Simulation summary

## Ta$_{5}$N$_{6}$ (P6$_{3}$/mcm), substitutional Sb impurity at the Ta site (SbTa), most favorable crystallographically distinct site
r2SCAN meta-GGA results
remark: not checked against measurements; the ideal crystal is unstable in this method
solution energy (against bulk Sb and bulk Ta): 6.02 eV

## non-crystalline In-Ga oxide of metal composition In:Ga = 3:1, O atom (neighbours In at 2.12 Å (which has 5 O), In at 2.15 Å (5 O), In at 2.21 Å (5 O), In at 2.58 Å (7 O)), quenched sample no. 5, free of defects
r2SCAN meta-GGA results
remark: not checked against measurements; a learned potential made the glass
initial-state O 1s binding-energy shift (relative to its element's mean in the defect-free film): -0.40 eV

## wurtzite aluminium nitride (P6$_{3}$mc), Mg–Zr complex (MgAl–ZrAl), ground-state structure at each charge state q
HSEsol results
remark: not checked against measurements
lowest principal value of the elastic dipole (positive if it expands the crystal) (charge 0): 9.9 eV
middle principal value of the elastic dipole (positive if it expands the crystal) (charge 0): 19.8 eV
highest principal value of the elastic dipole (positive if it expands the crystal) (charge 0): 21.1 eV

## α-cristobalite SiO$_{2}$(101) with 4.9 Q3 silanols (single Si-OH) per nm², reaction O-SiMe3* + Zr(NMe2)4 → O-Zr(NMe2)3* + SiMe3(NMe2) (inhibitor's displacement; following O-H* + SiMe3(NMe2) → O-SiMe3* + HNMe2; the grafted Si is bonded to one O of the surface), 1.63 nm² surface cell
rev-vdW-DF2//r2SCAN+rVV10 results
remark: not checked against measurements; other bonds change too
reaction energy (from the separated reactants to the separated products): -1.82 eV
reaction energy (from the separated reactants to the adsorbed products, before desorption): -1.16 eV

## isolated Mg atom adsorbed at the B-type ledge of Hf(0001) (triangular microfacet geometry)
transition-state theory on PBEsol results
remark: the same calculation in r2SCAN+rVV10 missed its lab check on barriers
rate per path of descending the step by a hop (25 °C): 0.91 s⁻¹
rate per path of descending the step by a hop (100 °C): 300 s⁻¹
rate per path of descending the step by a hop (250 °C): 230000 s⁻¹
rate per path of descending the step by a hop (400 °C): 9e+06 s⁻¹

## dissociation of Ta(CH$_{3}$)$_{3}$Cl$_{2}$* into Ta(CH$_{3}$)$_{2}$Cl$_{2}$* and CH$_{3}$* on the Si-terminated TaSi$_{2}$(10$\bar{1}$2) slab precovered by CH$_{3}$ at 6.5 per nm², surface cell area 1.53 nm²
RPBE//rev-vdW-DF2 results
remark: the surface itself rearranges; the layer rearranges into a higher form than its reference, and a lower one may exist
energy of the transition state relative to the gas-phase reactant: 4.03 eV

## wurtzite gallium mononitride (P6$_{3}$mc), B–P complex (BGa–PN), charge +1, spin 1/2, about Cs symmetry, nucleus: N with 1 B at 1.57 Å and 3 Ga at 2.02 to 2.05 Å, 2.83 Å from the atom with the most spin, mean of 2 alike
r2SCAN on HSE06 geometries results
remark: this charge is never the stable one; in a test radical the isotropic part was over 25% off the all-electron value
isotropic ¹⁴N hyperfine coupling a: 12.1 MHz
axial ¹⁴N hyperfine coupling b (A∥ = a + 2b): 4.72 MHz

## non-crystalline In-Zn oxide of metal composition In:Zn = 2:1, O atom (bonded to 3 In and 1 Zn; 3.75 Å from the defect) at an O vacancy with one H 2.8 Å away (charge -1; as H on metal; the missing O was bonded to 3 In; the metals nearest to the vacant site are In at 1.4 Å, Zn at 2.0 Å, Zn at 2.4 Å, In at 2.5 Å and Zn at 3.2 Å)
LAK on r2SCAN geometries results
remark: such values missed their lab check; a learned potential made the glass; the structure isn't a minimum in HSE06; it may ionize in a larger cell; metals trap two of the electrons, and in HSE06 such forms are almost never as stable as charge +1
quadrupole coupling C_Q of ¹⁷O: -2.64 MHz

## Mo(110)-(2×1)-O, 0.5 ML O in threefold hollow sites, one impact of a neutral 25 eV Kr atom, incident along the normal, on a line that passes 0.97 Å from Mo 0.1 Å below the top and 1.70 Å from Mo at the top, slab at 0 K, depths below the host's highest atom, negative above it
r2SCAN molecular dynamics results
remark: one trajectory, not a mean
kinetic energy of the slab (at 1.3 fs): 0.00 eV
kinetic energy of the slab (at 9.8 fs): 0.00 eV
kinetic energy of the slab (at 18.4 fs): 0.00 eV
kinetic energy of the slab (at 27.1 fs): 0.03 eV
kinetic energy of the slab (at 36.3 fs): 0.55 eV
kinetic energy of the slab (at 40.7 fs): 2.51 eV

## m-zirconium(IV) oxide, La–Ta complex (LaZr–TaZr), charge -1, spin 1/2, about C1 symmetry, nucleus: Zr with 7 O at 2.05 to 2.27 Å, 3.41 Å from the atom with the most spin
r2SCAN on HSE06 geometries results
remark: hardly checked against measurements for such a metal; the isotropic part lacks core polarization; in a test radical the isotropic part was over 25% off the all-electron value
axial ⁹¹Zr hyperfine coupling b (A∥ = a + 2b): 0.55 MHz

## zinc-blende ZnSe, vacancy on the Zn sublattice (VZn), ground-state structure at each charge state q
DD-r2SCAN results
remark: not checked against measurements
lowest principal value of the elastic dipole (positive if it expands the crystal) (charge 0): -4.3 eV
middle principal value of the elastic dipole (positive if it expands the crystal) (charge 0): 1.3 eV
highest principal value of the elastic dipole (positive if it expands the crystal) (charge 0): 3.4 eV

## interstitial O near the interface of amorphous Al2O3 on amorphous InGaZn4O7, 4.4 Å into the amorphous Al2O3 from interface 1, bonded to 3 Al at charge +2, bonded to 4 Al at charge -2
HSE06 hybrid DFT results
remark: one site in one model; the defect moves or rebonds away from this site
net spin moment (charge state 0): 0.00 μB
length of the O atom's shortest bond, to Al (charge state 0): 1.759 Å
intrinsic atomic orbital (IAO) charge of the O atom (charge state 0): -0.89 e

## 3C-SiC (F-43m) with Mn on 3.12% of the Si sites (1.5×10²¹ cm⁻³), periodic array of neutral dopants, at the undoped r2SCAN lattice, no spin-orbit coupling
HSE06 on r2SCAN geometries results
remark: not checked against measurements
magnetic moment per dopant: 3 μB
magnetic moment on Mn: 3.34 μB
magnetic moment on Mn's neighbors: -0.44 μB

## clean InP(110) surface, O atom (bonded to O, and to In of the surface) of intact adsorbed O2, adsorbed at an areal density of 0.68/nm²
r2SCAN ΔSCF on r2SCAN+rVV10 geometries results
remark: its lab check passed, but had no case like this; a bond of the surface opens; less sure, as electrons probably drifted into a level that the hole pulls down
core-level O 1s binding energy (from the vacuum level of the adsorbate-free surface, calibrated to one measured line): 535.78 eV

## interstitial H near the interface of Al2O3 on Ge(001), 3.9 Å into the Ge from interface 1, the upper (001) face of Ge against Al2O3, bonded to 2 Ge at charge +1, bonded to 1 Ge at charge -1
HISS results
remark: one site in one model; shallow levels aren't counted
stable charge with the Fermi level at the VBM of Ge: 1 e
stable charge with the Fermi level at the CBM of Ge: -1 e

## clean germanium (001) 2×1 surface under an equibiaxial in-plane strain of −3.0%, neutral Sb atom on Ge's site, 1.20 nm² surface cell
HSE06-D3(BJ)//r2SCAN+rVV10 results
remark: r2SCAN+rVV10 missed its lab check; the reference has a trapped carrier, so it depends on that one's depth
segregation energy from the ninth atomic layer to the second atomic layer (negative if favourable): -0.67 eV
segregation energy from the ninth atomic layer to the third atomic layer (between the dimer rows) (negative if favourable): -0.50 eV
segregation energy from the ninth atomic layer to the third atomic layer (under a dimer row) (negative if favourable): -0.53 eV
segregation energy from the ninth atomic layer to the fourth atomic layer (between the dimer rows) (negative if favourable): -0.45 eV
segregation energy from the ninth atomic layer to the fourth atomic layer (under a dimer row) (negative if favourable): -0.36 eV
segregation energy from the ninth atomic layer to the sixth atomic layer (negative if favourable): -0.23 eV

## reaction SiH3CH3* → CH3* + SiH3* on Ru/Si-terminated CsCl-type RuSi(110) precovered with 2.1 tmm per nm², 0.97 nm² cell, tmm: trimethylenemethane
r2SCAN+rVV10//rev-vdW-DF2 results
remark: the same calculation in rev-vdW-DF2 missed its lab check on clean surfaces' barriers; the surface itself rearranges
reverse activation barrier from the separately adsorbed products: 1.74 eV
energy of the transition state relative to the gas-phase reactant: 0.46 eV
energy of the transition state less that on the clean surface, both relative to the gas: 0.86 eV

## dissociation of SiH$_{2}$F* into SiHF* and H* on the Si-terminated HfSi(210) surface (lattice parameters b < c < a)
harmonic transition-state theory on RPBE//rev-vdW-DF2 results
log10 of the forward rate constant in s⁻¹ (200 °C): 11.0
log10 of the forward rate constant in s⁻¹ (300 °C): 11.4
log10 of the forward rate constant in s⁻¹ (400 °C): 11.7
log10 of the backward rate constant in s⁻¹ (300 °C, per site at unit coverages): 12.8

## the first intermediate in the aqueous cleavage of the Zr-O bond of Zr(OH)2F-OZr(OH)3 (a cluster model of ZrO2) by H2O2 (keeping its O-O bond), 3 further explicit waters, etchant at 1 mol/L, a path on which the metal first binds the new group; at this point: with the bond whole and a new group other than water on the metal
ωB97M-V/SMD//B3LYP-D4 results
Zr-O Wiberg bond order (bond to the leaving group): 0.97

## bare Si(001)-(2×1) surface with rebonded SB steps, reaction C2H2(g) → C2H2* (addition to dangling bonds; one C atom bonds to each site) at two neighbouring rebonded atoms at a step's foot (bare Si and bare Si), 4.73 nm² surface cell
RPBE//r2SCAN+rVV10 results
remark: r2SCAN+rVV10 missed its lab check on barriers; a barrierless path may exist; a higher saddle may lie on the way; a lower path may exist; a structure isn't fully relaxed; its electronic state is in doubt; the saddle may be that of another motion; the steps were kept buckled, though a level form with spins is lower in some methods; the surface has already gained unpaired spins
activation barrier (from the adsorbed state): 2.09 eV

## Mg substitution for Mo at the (112)[1$\bar{1}$0] symmetric tilt GB in C11b-type MoSi$_{2}$, one impurity atom per 0.82 nm²
r2SCAN meta-GGA results
remark: not checked against measurements
free-surface segregation energy from a substitutional site in bulk MoSi2 (negative if bound) (solute at its most stable site on either fracture surface): -2.95 eV

## amorphous In-Zn oxide (In:Zn = 5:1), In atom (bonded to 6 O at 2.11 to 2.38 Å), defect-free, quenched sample 5
HSE06 on r2SCAN geometries results
remark: such values missed their lab check, which had only other elements; a learned potential made the glass
quadrupole coupling C_Q of ¹¹⁵In: 168 MHz

## elementary step AlI$_{3}$* → AlI$_{2}$* + I* on NiAl(110) (Al/Ni termination, CO precoverage 8.5 nm⁻²), surface cell area 0.94 nm²
harmonic transition-state theory on r2SCAN+rVV10//rev-vdW-DF2 results
remark: the same calculation in rev-vdW-DF2 missed its lab check on clean surfaces' barriers; any barrier to entering the layer is left out; may be too fast, as any rise to the separated fragments isn't counted
log10 of the reaction probability per collision from the gas (300 °C, if the layer doesn't block it): -6.9

## CH$_{2}$NCH$_{2}$(ads) → CH$_{2}$NCH(ads) + H(ads) on Al/Cu-terminated η2-CuAl(001) in the b < c < a axis setting
RPBE//rev-vdW-DF2 results
remark: only an estimate, as no saddle converged
activation barrier from the adsorbed reactant: 1.05 eV